First-principles data

Pb$_3$SnLa$_4$O$_4$ (space group I4mm) by r²SCAN (remark: doubtful) → density of states N(E) averaged over approximately E$_F$ ± 0.4 eV 0.285 states/eV per atom
B1 ZnS by LDA (remark: doubtful) → density of states N(E) averaged over approximately E$_F$ ± 0.4 eV 0.262 states/eV per atom
YRhNiIn (space group Imm2) by PBEsol → density of states N(E) averaged over approximately E$_F$ ± 0.4 eV 0.680 states/eV per atom, max. Γ phonon freq. (computed cell) 199.6 cm-1
GeTe2 (space group I4/mcm) by sX-LDA (remark: doubtful) → density of states N(E) averaged over approximately E$_F$ ± 0.4 eV 0.222 states/eV per atom
Sc3HfZr2Ni6 (space group C2/m), +2% biaxial strain in the (001) plane by vdW-DF-cx → density of states N(E) averaged over approximately E$_F$ ± 0.4 eV 0.888 states/eV per atom
ZnTi (space group Cmmm) by TM → density of states N(E) averaged over approximately E$_F$ ± 0.4 eV 0.677 states/eV per atom
AuAgRh$_2$Hf$_8$ (space group I4/mmm), -1% (110) biaxial strain by LDA → density of states N(E) averaged over approximately E$_F$ ± 0.4 eV 0.626 states/eV per atom
Al$_8$As$_3$N$_5$ (space group I$\bar{4}$m2) by HSE06 → density of states N(E) averaged over approximately E$_F$ ± 0.4 eV 0.128 states/eV per atom
NiCoAs (space group P4/nmm) by WC (remark: doubtful: the average over energy may be far from the value at the Fermi level itself, and can even change the other way) → density of states N(E) averaged over approximately E$_F$ ± 0.4 eV 0.609 states/eV per atom
AlPd$_2$Hf (space group P4/mmm) by M06-SX → density of states N(E) averaged over approximately E$_F$ ± 0.4 eV 0.423 states/eV per atom
TaHfN (space group P4/nmm) by HSEsol → density of states N(E) averaged over approximately E$_F$ ± 0.4 eV 0.333 states/eV per atom
In$_2$AlMgSr$_2$ (space group Cm) by BEEF-vdW → density of states N(E) averaged over approximately E$_F$ ± 0.4 eV 0.454 states/eV per atom
InRh$_2$Cd (space group R$\bar{3}$m), lattice parameters set to MnRh$_2$In values by r²SCAN → density of states N(E) averaged over approximately E$_F$ ± 0.4 eV 0.326 states/eV per atom, max. Γ phonon freq. (computed cell) 218.8 cm-1
Sn$_3$Sc$_2$LuO$_6$ (space group C2/m) by r²SCAN → density of states N(E) averaged over approximately E$_F$ ± 0.4 eV 0.117 states/eV per atom, max. Γ phonon freq. (computed cell) 583.4 cm-1, excess enthalpy over a mechanical mixture of R$\bar{3}$m ScSnO$_2$ and R$\bar{3}$m LuSnO$_2$ 2.918 meV atom⁻¹
In$_2$ZnY$_3$ (space group P4/mmm) by r2SCAN+SOC → density of states N(E) averaged over approximately E$_F$ ± 0.4 eV 0.543 states/eV per atom
PdTe (space group Cmcm) by PBEsol → density of states N(E) averaged over approximately E$_F$ ± 0.4 eV 0.510 states/eV per atom
InIr$_3$V$_2$ (space group P4/mmm) by LDA → density of states N(E) averaged over approximately E$_F$ ± 0.4 eV 0.893 states/eV per atom
NiV$_5$ (space group P$\bar{1}$) by HSE06 → density of states N(E) averaged over approximately E$_F$ ± 0.4 eV 0.694 states/eV per atom
ZrSe (space group P4/nmm) by LDA → density of states N(E) averaged over approximately E$_F$ ± 0.4 eV 0.634 states/eV per atom
PdIrSc$_2$ (space group Cmmm) by LDA → density of states N(E) averaged over approximately E$_F$ ± 0.4 eV 0.600 states/eV per atom
HgCd$_3$Sb$_4$P$_4$ (space group R3m) by HISS (remark: doubtful) → density of states N(E) averaged over approximately E$_F$ ± 0.4 eV 0.322 states/eV per atom
WMoCuAl9 (space group P312, no. 149) by WC → density of states N(E) averaged over approximately E$_F$ ± 0.4 eV 0.471 states/eV per atom
Ti$_2$ScHfP$_2$ (space group P4mm) by r2SCAN+SOC → density of states N(E) averaged over approximately E$_F$ ± 0.4 eV 0.551 states/eV per atom, excess enthalpy over a mechanical mixture of P4/nmm ScTiP and P4/nmm HfTiP -2.525 meV atom⁻¹
InAlAg$_2$MgSr (space group C2/m) by PBEsol → density of states N(E) averaged over approximately E$_F$ ± 0.4 eV 0.417 states/eV per atom, Voigt–Reuss–Hill shear modulus 27.09 GPa, Young's modulus (Voigt–Reuss–Hill average) 69.46 GPa, max. Γ phonon freq. (computed cell) 277.2 cm-1, excess enthalpy over a mechanical mixture of P$\bar{3}$m1 SrMgAg$_2$In$_2$ and P$\bar{3}$m1 SrMgAg$_2$Al$_2$ -0.433 meV atom⁻¹, VRH Poisson's ratio 0.282
Sc2Pt2Ni2ZnIn (space group P-4m2) by HISS → density of states N(E) averaged over approximately E$_F$ ± 0.4 eV 0.420 states/eV per atom, max. Γ phonon freq. (computed cell) 284.7 cm-1
PdAg (space group Pmma) by PBEsol → density of states N(E) averaged over approximately E$_F$ ± 0.4 eV 0.644 states/eV per atom, directionally averaged bare plasma frequency 5.919 eV, mean ρ$_0$ × λ over crystal directions 10.37 10⁻¹⁶ Ω m²
Ru$_2$YLaGe$_2$Si$_4$ (space group Amm2) by r2SCAN+SOC → density of states N(E) averaged over approximately E$_F$ ± 0.4 eV 0.352 states/eV per atom, excess enthalpy over a mechanical mixture of I4mm LaRuGeSi$_2$ and I4mm YRuGeSi$_2$ 3.540 meV atom⁻¹
In$_4$Mn (space group Im$\bar{3}$m) by LDA → density of states N(E) averaged over approximately E$_F$ ± 0.4 eV 0.455 states/eV per atom, maximum atom-resolved spin moment 1.908 μ_B
Zn$_2$Zr$_7$HfMg$_2$ (space group I4mm) by r²SCAN → density of states N(E) averaged over approximately E$_F$ ± 0.4 eV 0.803 states/eV per atom, Voigt–Reuss–Hill shear modulus 40.41 GPa, Young's modulus (Voigt–Reuss–Hill average) 104.0 GPa, max. Γ phonon freq. (computed cell) 233.3 cm-1, excess enthalpy over a mechanical mixture of P4/mmm MgZr$_4$Zn and P4/mmm MgHf$_4$Zn -3.196 meV atom⁻¹, VRH Poisson's ratio 0.286
AuNbTa$_2$ (space group P4/mmm) by LDA → density of states N(E) averaged over approximately E$_F$ ± 0.4 eV 0.873 states/eV per atom
AlWNb$_2$C$_2$ (space group P6$_3$mc) by MS2 → density of states N(E) averaged over approximately E$_F$ ± 0.4 eV 0.396 states/eV per atom
ScY$_3$Ge$_4$ (space group Cm) by r²SCAN → density of states N(E) averaged over approximately E$_F$ ± 0.4 eV 0.476 states/eV per atom, max. Γ phonon freq. (computed cell) 223.0 cm-1, excess enthalpy over a mechanical mixture of Cmcm ScGe and Cmcm YGe 22.89 meV atom⁻¹